Simulation summary

compound & case & theory & remark & energy of the transition state less that on the clean surface, both relative to the gas [eV] \\
\hline
conversion of surface-bound NH3 to surface-bound NH2 and one H adatom on Ir(211) with acac preadsorbed at an areal density of 1.6 nm⁻² & 1.82 nm² cell, acac: acetylacetonate & rev-vdW-DF2 & this method missed its lab check on clean surfaces' barriers; the layer has a lower arrangement that the search missed; counts from the reactant's rearranged layer; the search may have missed a lower arrangement of the layer; the clean surface's cell may differ in width & 0.23 \\
reaction MoCp2Cl2* → Mo(cyclo[CCHCHCHCH])CpCl2* + H* on Mo(110) precovered with 9.1 NH per nm² & lateral cell area: 1.75 nm² & rev-vdW-DF2 & this method missed its lab check on clean surfaces' barriers; the layer has a lower arrangement that the search missed; the layer rearranges into a higher form than its reference, and a lower one may exist; the barrier may be too low, as DFT didn't follow the whole path; it binds differently on the clean surface & 1.16 \\
reaction Rh(acac)(cod)* → Rh(CH3C(O)CHC(CH2)O)(cod)* + H* on Rh(211) precovered with 11.2 H per nm² & 1.78 nm² cell, acac: acetylacetonate, cod: 1,5-cyclooctadiene & RPBE//rev-vdW-DF2 & the clean surface was searched harder than the layer; it binds differently on the clean surface & 1.19 \\
the reaction Ru(acac)2(CO)2* + O* → Ru(acac)(CO)2* + CH3C(O)2CHC(CH3)O* on Ru(10-15) precovered with 5.9 O per nm² & 1.69 nm² cell, acac: acetylacetonate & r2SCAN+rVV10//rev-vdW-DF2 & the same calculation in rev-vdW-DF2 missed its lab check on clean surfaces' barriers; the barrier may be too high, as the path starts above the reactants' lowest state; the saddle has no imaginary mode on a rigid slab; the layer rearranges into a higher form than its reference, and a lower one may exist; the search may have missed a lower arrangement of the layer; the clean surface was searched harder than the layer; DFT didn't follow the whole path; the clean surface's cell may differ in width; the clean surface's value is doubtful; it binds differently on the clean surface & 3.34 \\